Simulation summary

[HSE06 ΔSCF on r2SCAN+rVV10 geometries] silanol-terminated SiO2 (α-cristobalite, (101) face) with 4.9 single ≡Si–OH sites per nm², Ga atom (bonded to O of the surface) of reacted GaMe (split into GaHO (with OH from the slab, with no bond to the surface) and CH3 (on Si)), 0.61 nm⁻² coverage (remark: its lab check passed, but had no case like this; its calibration, in a metal, may not carry over; other products may be lower): Ga 2p3/2 XPS binding energy referred to the vacuum level of the surface before adsorption and calibrated to a single measured peak = 1124.06 eV
[HSE06 (relaxed in HSE06)] interstitial H in amorphous In-Zn oxide (In:Zn = 5:1), 174-atom sample no. 7, Fermi level at the conduction band minimum, against ½H2 (remark: a learned potential made the glass; not checked against measurements): min. E_f over sites (charge state +1) = -1.56 eV, minimum E_form over sites (q = -1, non-hydride structures omitted at q = -1) = 0.94 eV, defect formation energy at the lowest-energy site (q = -1, OH beside two trapped electrons) = 0.68 eV
[r2SCAN+rVV10] parallel bilayer of H-MoTe2 with its upper layer shifted 5/12 of the cell's long diagonal from AbA AbA stacking, under a vertical pressure of 8 GPa, sites lettered from the bottom, anions in capitals, AbA BcB is at 1/3 (remark: not checked against measurements): relative stacking enthalpy (AbA BcB set to zero) = 46.51 meV per unit cell, interlayer distance between facing atomic planes = 2.977 Å, electrostatic potential of the top vacuum region relative to the bottom one = -92.4 mV
[r2SCAN on r2SCAN+rVV10 geometries] bare Mo(110), Si atom (in SiH; bonded to H, and to 4 Mo of the surface) of reacted SiHCl3 (split into SiH (on Mo) and 3 × Cl (on Mo)), coverage 0.89 per nm² (remark: other products may be lower): Q_Bader of Si (ground state) = 0.41 e, Q_Bader of Si (final state, incl. core-hole charge) = -0.33 e, change in adsorbate Bader electron population from the ground state to the core-hole state (overestimates electron transfer) = 1.40
[LAK on r2SCAN geometries] amorphous indium gallium oxide with an atomic In:Ga ratio of 3:1, O atom (bonded to 3 In; 2.68 Å from the defect) at an O vacancy (charge +2; the missing O was bonded to 3 In; nearest metals In at 2.2 Å, In at 2.3 Å, In at 2.3 Å, In at 3.6 Å and In at 3.6 Å) (remark: such values missed their lab check; a learned potential made the glass): ¹⁷O C_Q = 5.38 MHz
[r2SCAN+rVV10] diethylzinc on clean Co(0001), associative (non-dissociative) adsorption at 0.68 nm⁻² (remark: at best metastable, as a reacted form is lower in r2SCAN+rVV10): net QTAIM charge of the adsorbate = -0.06 e, work function change upon adsorption = -0.41 eV, modulus of the adsorbate's Hirshfeld-projected spin magnetic moment = 0.03 μ_B
[LAK on r2SCAN geometries] amorphous InGaZnO4 (cooled at 3 K/ps), O atom (bonded to 1 In, 1 Ga and 2 Zn; 3.71 Å from the defect) at an O vacancy holding one H (charge -1; as H on metal; the missing O was bonded to 1 In, 1 Ga and 2 Zn; nearest metals Zn at 1.6 Å, Zn at 1.9 Å, Ga at 2.2 Å, In at 2.6 Å and Ga at 3.0 Å) (remark: such values missed their lab check; a learned potential made the glass; metals trap two of the electrons, and in HSE06 such forms are almost never as stable as charge +1): ¹⁷O C_Q = -3.79 MHz
[HSE06 (partly with r2SCAN force constants) + T-matrix] zinc-blende GeSi (#216), germanium monovacancy (V_Ge), ordered model, q = +2 (remark: not checked against measurements; from a small supercell, whose images affect the defect strongly; the real, disordered material conducts heat much less well; a lower structure may have been missed; this charge state may not be the stable one; rough, as an atom is too loosely held to be harmonic): frequency of resonant phonon scattering = 1.4 THz
[r2SCAN+rVV10] clean C(100)-(2×1) surface of diamond, with symmetric dimers, after uptake of 1.0 O atoms/nm², lateral cell area of 1.01 nm² (remark: r2SCAN+rVV10's magnetism here may be an artefact): mean Bader charge before modification of surface C bonded to 1 O of the added atoms = -0.04 e, mean net atomic charge (Bader) after modification, surface C with 1 added O neighbors = 0.39 e, starting mean length of the surviving C–C back bonds at surface C to which 1 added O will be bonded = 1.469 Å, mean bond distance from surface C carrying 1 added O to its back-bonded C neighbors, intact bonds, after modification = 1.508 Å
[r2SCAN-D4/SMD//B3LYP-D4] wet-chemical oxidation of SiGe by aqueous H2O2 as modeled at the Si-Si bond of the SiH2(OH)-Si(GeH3)3 cluster, explicit solvation by 3 extra waters, 1 molar etchant, oxidation in more than one elementary step (remark: this method missed its lab check; the change with temperature is unreliable): log10 of the Eyring rate constant per bond (s⁻¹) at 80 °C and 1 M etchant = 1.4
[DFT (r2SCAN)] P-4m2 phase of Si3Ge with arsenic substituted for 6.25% of its germanium atoms (7.5×10²⁰ dopants per cm³), neutral dopants arranged periodically in an ordered alloy, fixed undoped r2SCAN cell, without spin-orbit interaction (remark: not checked against measurements): rms electron–defect scattering matrix element of the dopant multiplied by supercell volume Ω, for q = 0.57 Å⁻¹ at 0.21 eV from the conduction band edge = 21 eV Å³
[r2SCAN+rVV10] H-covered pseudomorphic Si0.75Ge0.25(001)-2×1 with the in-plane lattice of Si, film strain −1.0%, reaction H* + H* → H2(g) (recombinative desorption) at the two atoms of one dimer (Si-H and Si-H), 2.36 nm² slab cell (remark: one random arrangement of the alloy): d(H–H) at the TS (bond formed) = 0.97 Å, TS bond length of the shorter of the two Si–H bonds that are cleaved = 1.68 Å, TS bond length of the longer of the two Si–H bonds that are cleaved = 2.12 Å, lower bound on the imaginary frequency of the transition state = 871 1/cm